Simulation summary

[PET-OMAD-S (machine-learned potential)] T′-CuLa2O4 (space group I4/mmm, #139), +0.5% uniaxial deformation along [100]: strain energy = 0.257 meV atom⁻¹, uniaxial stress (+ tensile, − compressive) = 1.108 GPa
[PET-OMat-S (machine-learned potential)] CoGe (space group R-3m, #166), +0.5% equibiaxial strain in (11-20): strain energy = 0.401 meV atom⁻¹, mean in-plane normal stress in the tension-positive convention = 1.002 GPa
[PET-OMat-S (machine-learned potential)] Ta3NbC4 (space group C2/m), +0.8% uniaxial strain along [010]: strain energy = 0.970 meV atom⁻¹, uniaxial stress (+ tensile, − compressive) = 3.280 GPa
[DFT (PBE)] B6Ca (space group Pm-3m, #221), -1.5% uniaxial deformation along [001]: strain energy = 3.266 meV atom⁻¹, uniaxial stress (+ tensile, − compressive) = -6.680 GPa
[MACE-MPA-0 (machine-learned potential)] antiperovskite Ca3OPb (space group Pm-3m, #221), +1% uniaxial deformation along [110]: strain energy = 0.721 meV atom⁻¹, uniaxial stress (+ tensile, − compressive) = 0.967 GPa
[rigid-ion Morse (force field)] MgO6Sn2Zn (space group Pm, #6), +1% uniaxial deformation along [010]: strain energy = 0.352 meV atom⁻¹, uniaxial stress (+ tensile, − compressive) = 1.012 GPa
[DFT (PBE)] Al2Ga3N6Sc (space group Cm, #8), uniaxially strained by +1.5% along [100], zero transverse strain: strain energy = 2.192 meV atom⁻¹, uniaxial stress (+ tensile, − compressive) = 4.110 GPa
[PET-MAD-S 1.6 (machine-learned potential)] InSe, sheet, +2% biaxial strain in its plane: strain energy = 5.765 meV atom⁻¹, mean in-plane stress (σxx + σyy)/2 (negative in compression) = 1.256 N/m
[PET-OMat-S (machine-learned potential)] K2Mn2O3 (space group P21/c), -2.25% biaxial strain in the (100) plane: strain energy = 5.252 meV atom⁻¹, mean in-plane normal stress in the tension-positive convention = -1.921 GPa
[GFN1-xTB (tight binding)] ZrMoS4 (space group P-6m2), -0.8% biaxial strain in the (0001) plane (remark: doubtful: it relaxed to a cell whose proportions differ from the given one's by over 8%): strain energy = 1.370 meV atom⁻¹, mean in-plane normal stress in the tension-positive convention = -1.454 GPa
[SevenNet-0 (machine-learned potential)] LiBeAs (space group P4/nmm), +1.5% biaxial strain in the (110) plane: strain energy = 0.516 meV atom⁻¹, mean in-plane normal stress in the tension-positive convention = 0.354 GPa
[PET-OMat-S (machine-learned potential)] Co3PdSi4 (space group R3, #146), -2% equibiaxial strain in (10-10): strain energy = 10.35 meV atom⁻¹, mean in-plane normal stress in the tension-positive convention = -7.178 GPa
[DFT (PBEsol)] As2AuBaIn (space group P3m1, #156), +3% uniaxial deformation along [0001]: strain energy = 4.366 meV atom⁻¹, uniaxial stress (+ tensile, − compressive) = 1.812 GPa
[PET-OMat-S (machine-learned potential)] ordered Hf0.75Zr0.25O2 (space group P-4m2, #115), -2% equibiaxial strain in (001): strain energy = 16.30 meV atom⁻¹, mean in-plane normal stress in the tension-positive convention = -11.82 GPa
[rigid-ion Morse (force field)] ordered Mg0.25Zn0.75O (space group Cm, #8), uniaxially strained by +3% along [001], zero transverse strain: strain energy = 6.432 meV atom⁻¹, uniaxial stress (+ tensile, − compressive) = 5.785 GPa
[GFN1-xTB (tight binding)] ordered Sn0.5Ge0.25Si0.25 (space group C2/m, #12), +4.5% equibiaxial strain in (100): strain energy = 39.88 meV atom⁻¹, mean in-plane normal stress in the tension-positive convention = 4.995 GPa
[SevenNet-0+D3(BJ) (machine-learned potential)] gamma-GaSe (space group R3m, #160), +1.6% equibiaxial strain in (0001), other strain components zero: strain energy = 4.133 meV atom⁻¹, mean in-plane normal stress in the tension-positive convention = 1.604 GPa
[MACE-MPA-0 (machine-learned potential)] NbMoSe4, sheet, +1.5% biaxial strain in its plane: strain energy = 4.320 meV atom⁻¹, mean in-plane stress (σxx + σyy)/2 (negative in compression) = 1.379 N/m
[SevenNet-l3i5 (machine-learned potential)] InO3Sc (space group R32, #155), +1% uniaxial deformation along [1-100]: strain energy = 0.684 meV atom⁻¹, uniaxial stress (+ tensile, − compressive) = 1.738 GPa
[PET-MAD-S 1.6 (machine-learned potential)] AlAs2Ga2Sb (space group Imm2, #44), uniaxially strained by +2.25% along [100], zero transverse strain: strain energy = 4.464 meV atom⁻¹, uniaxial stress (+ tensile, − compressive) = 2.518 GPa
[MACE-MPA-0 (machine-learned potential)] HfZr4CN4 (space group R-3m), +3% biaxial strain in the (11-20) plane: strain energy = 31.75 meV atom⁻¹, mean in-plane normal stress in the tension-positive convention = 13.03 GPa
[PET-MAD-S 1.6+D3(BJ) (machine-learned potential)] SbScSeTe2, 2D sheet, uniaxial Δa/a0 = +0.5%, with a the shortest lattice vector: strain energy = 0.133 meV atom⁻¹, 2D uniaxial stress σ (positive in tension) = 0.310 N/m
[CHGNet 0.3.0+D3(BJ) (machine-learned potential)] β-Sn3N4 (space group P63/m), -4.5% uniaxial strain along [0001], other dimensions held: strain energy = 18.88 meV atom⁻¹, uniaxial stress (+ tensile, − compressive) = -8.456 GPa
[PET-OMat-S (machine-learned potential)] YScTa2O8 (space group P2), +0.75% biaxial strain in the (010) plane: strain energy = 1.326 meV atom⁻¹, mean in-plane normal stress in the tension-positive convention = 2.249 GPa
[DFT (PBE)] SiC (space group Amm2), +2% biaxial strain in the (001) plane: strain energy = 10.03 meV atom⁻¹, mean in-plane normal stress in the tension-positive convention = 6.979 GPa
[DFT (PBEsol)] ε-FeSi (space group P2_13, #198), +1% equibiaxial strain in (111): strain energy = 3.223 meV atom⁻¹, mean in-plane normal stress in the tension-positive convention = 4.876 GPa
[SevenNet-l3i5 (machine-learned potential)] CoCuZr2 (space group Pm, #6), -1.5% uniaxial deformation along [001]: strain energy = 0.446 meV atom⁻¹, uniaxial stress (+ tensile, − compressive) = -0.554 GPa
[SevenNet-l3i5 (machine-learned potential)] Cu6PtRh (space group P-6m2, #187), +2% equibiaxial strain in (10-10): strain energy = 6.290 meV atom⁻¹, mean in-plane normal stress in the tension-positive convention = 4.012 GPa
[DFT (r2SCAN)] Ge3Si5 (space group Cm), +1.5% biaxial strain in the (100) plane: strain energy = 5.257 meV atom⁻¹, mean in-plane normal stress in the tension-positive convention = 2.620 GPa
[PET-OMAD-S (machine-learned potential)] CClLaN2 (space group P2_1/m, #11), +4.5% equibiaxial strain in (001): strain energy = 25.03 meV atom⁻¹, mean in-plane normal stress in the tension-positive convention = 5.074 GPa
[DFT (LDA)] MoS3SeTi (space group P3m1, #156), -0.5% uniaxial deformation along [11-20]: strain energy = 0.222 meV atom⁻¹, uniaxial stress (+ tensile, − compressive) = -0.700 GPa
[DFT (PBEsol)] F4NaSc (space group R-3m, #166), +2.4% uniaxial deformation along [0001]: strain energy = 1.387 meV atom⁻¹, uniaxial stress (+ tensile, − compressive) = 1.668 GPa